Simulation summary

Cl-terminated Si(001)-(2×1), reaction SiCl2(g) + Cl* → SiCl3* (insertion in a surface bond) at a surface Si atom, 2.36 nm² surface cell by r2SCAN+rVV10 → d(Si–Si) at the TS (bond formed) 2.74 angstrom, d(Si–Cl) at the TS (bond formed) 2.48 angstrom, d(Si–Cl) at the TS (bond cleaved) 2.23 angstrom, lower bound on the imaginary mode frequency at the first-order saddle point 93 cm^-1
gaseous Hf(NH2)3(NMe2), name: triamido(dimethylamido)hafnium by B2GP-PLYP-D3(BJ)//ωB97X-D3(BJ) (remark: not checked against measurements) → vertical ionisation energy (VIE) 8.03 eV, AIE 7.21 eV
single Ti atom adsorbed on the bcc Mo(211) surface in each periodic cell, surface unit cell of area 146 Å² by LAK + Boltzmann transport (remark: the same calculation in r2SCAN missed its lab check) → diffusivity of surface scattering, 1 - p (0 if perfectly specular) 0.596, current-direction-averaged slope of film resistivity versus inverse thickness per surface, thick-film limit 7.07 μΩ cm nm, (ρ − ρ_bulk)·d per surface of a thick film, current parallel to [1-1-1] 6.61 μΩ cm nm, (ρ − ρ_bulk)·d per surface of a thick film, current parallel to [01-1] 7.53 μΩ cm nm, per-defect diffuse scattering cross section 33.9 Å², excess ρ·t over the clean surface for a normalized defect density of 1 nm⁻² 4.02 μΩ cm nm
gaseous CrO, name: chromium monoxide by binary-encounter-Bethe (BEB) theory on Hartree-Fock orbitals with an ωB97M-V threshold (remark: not checked against measurements; Hartree-Fock's electronic state may differ from DFT's) → 70 eV total electron ionisation (EI) cross-section 4.72 Å², 100 eV total electron ionisation (EI) cross-section 4.76 Å², 200 eV total electron ionisation (EI) cross-section 4.11 Å², 500 eV total electron ionisation (EI) cross-section 2.65 Å², 1000 eV total electron ionisation (EI) cross-section 1.68 Å²
amorphous In-Zn-O with In:Zn = 1:2, Zn atom (neighbours O at 2.02, 2.04, 2.07, 2.11 and 2.13 Å; nearest metal Zn at 2.81 Å; 3.73 Å from the defect) at interstitial H (charge 0; as H on metal; nearest metals Zn at 1.7 Å, In at 2.1 Å, In at 2.5 Å, Zn at 2.9 Å and Zn at 3.0 Å) by HSE06 on r2SCAN geometries (remark: a learned potential made the glass; the structure isn't a minimum in HSE06; the isotropic part lacks core polarization; this form is never the stable one in HSE06) → contact hyperfine coupling to the Zn-67 nucleus -7.7 MHz, principal ⁶⁷Zn HFCC (smallest in magnitude) -6.6 MHz, principal value of A(⁶⁷Zn) with the second-largest magnitude -8.0 MHz, principal ⁶⁷Zn HFCC (largest in magnitude) -8.6 MHz
InGaZnO4 in the amorphous state, Zn atom (bonded to 4 O at 1.94 to 1.99 Å), non-defective cell, melt-quench realization 7 by HSE06 on r2SCAN geometries (remark: such values missed their lab check; a learned potential made the glass) → ⁶⁷Zn quadrupole coupling constant (C_Q) 17.7 MHz
Ru(cymene) adsorbed on Ru(0001), cymene: p-cymene by r2SCAN+rVV10//rev-vdW-DF2 (remark: the same calculation in rev-vdW-DF2 missed its lab check) → formation energy E_f with respect to solid ruthenium and gaseous CH4 and H2 8.39 eV
CHNH adsorbed on Si-terminated t-WSi2(112) by rev-vdW-DF2 (remark: this method missed its lab check) → energy of formation from CH4(g), NH3(g) and H2(g) 1.36 eV
Br2(ads) on TiN(111) with NH termination, one NH on every next nitrogen lattice site, coverage 1.08 per nm², reacted: split into Br (on Ti) and Br (unbound), 1 Br-Br bond opened by vdW-DF2 (remark: an idealized termination) → shortest bond from adsorbate Br to surface Ti 2.39 angstrom
β-Si3N4(0001) surface with 6.0 NH2 groups and 6.0 NH groups per nm², etch step (*N)2(*NH)SiBr + H2O(g) → (*N)2SiBr(OH)···*NH2 (H2O adding across the Si-N back bond (to *NH)), 1.50 nm² surface cell by r2SCAN+rVV10 (remark: charges from the smooth valence density) → Bader charge of the reacting Si atom at the transition state 2.97 e, Bader charge of the reacting N atom at the transition state -1.94 e, Bader charge of the reacting O atom at the transition state -1.37 e, Bader charge of the reacting H atom at the transition state 0.58 e
electron-impact ion-pair formation from gas-phase TeF5 giving TeF4⁺ and F⁻ by ωB97M-V//ωB97X-D3(BJ) (remark: not checked against measurements) → thermochemical threshold Eth(0 K) 10.53 eV
cubic diamond (carbon), substitutional Cl, charge +1, spin 1, about C2v symmetry by DD-PBE0 on HSE06 geometries (remark: such values missed their lab check; not corrected for spin contamination) → DSS 3655 MHz, spin-spin ZFS parameter abs(ESS) 973 MHz
amorphous SiO2 with 4.1 OH per nm², NH3 adsorbed on a full inhibitor layer of (dimethylamino)trimethylsilane (bound by SiMe3(NMe2) + H* → SiC3H9* + C2H7N; 2.8 per nm²), 1.45 nm² cell, gas at 10 Pa by transition-state theory on HSE06-D3(BJ)//r2SCAN+rVV10 (remark: r2SCAN+rVV10 missed its lab check on layers' densities and losses; one patch of a glass that a learned potential made; the slab has a lower form) → base-10 logarithm of the equilibrium fractional coverage of the intact adsorbate at 250 °C, without reactions -8.2
gaseous BMe3(PH3), name: trimethyl(phosphine)boron by CCSD(T)//ωB97X-D3(BJ) (remark: not checked against measurements) → vertical ionisation energy (VIE) 10.01 eV, AIE 8.77 eV
amorphous indium gallium zinc oxide with an atomic ratio of In:Ga:Zn = 2:1:1, O atom (bonded to 1 Ga and 2 Zn; to 1 Ga and 3 Zn without the defect; 3.82 Å from the defect) at interstitial H (charge +1; as a hydroxyl; nearest metals Zn at 2.4 Å, Ga at 2.5 Å, In at 2.6 Å, In at 2.7 Å and In at 2.7 Å) by LAK on r2SCAN geometries (remark: such values missed their lab check; a learned potential made the glass) → ¹⁷O quadrupolar coupling constant C_Q 3.66 MHz
H-covered 4H-SiC(000-1), reaction H* + H* → H2(g) (recombinative desorption) at two neighbouring top atoms (C-H and C-H), 0.98 nm² cell by transition-state theory on RPBE//r2SCAN+rVV10 (remark: r2SCAN+rVV10 missed its lab check on barriers; a spin crossing wasn't calculated) → decadic logarithm of the kinetic constant for passing over the barrier, k in s⁻¹, at 1100 °C -0.9, decadic logarithm of the kinetic constant for passing over the barrier, k in s⁻¹, at 1350 °C 1.5, decadic logarithm of the kinetic constant for passing over the barrier, k in s⁻¹, at 1600 °C 3.2